DFT results

Task: estimate the r²SCAN on HSE06 geometries result for a Co_Al center in w-aluminum nitride (charge 0, spin 2, about Cs symmetry, nucleus: Al with 4 N at 1.89 to 1.91 Å, 3.06 Å from the atom with the most spin).
Answer: aluminum-27 nuclear quadrupole coupling eQV_zz/h 2.87 MHz and spin-up minus spin-down electron count in the atom's Voronoi cell 0.011 electrons

Q: What does PBEsol on HSE06 geometries give for the (Y_Al–C_O) defect complex in sapphire (alumina) (charge -1, spin 1/2, about C1 symmetry, nucleus: Al with 5 O at 1.88 to 2.07 Å and 1 C at 1.89 Å, 1.89 Å from the atom with the most spin)?
A: The aluminum-27 nuclear quadrupole coupling eQV_zz/h is -15.8 MHz and the spin-up minus spin-down electron count in the atom's Voronoi cell is 0.011 electrons.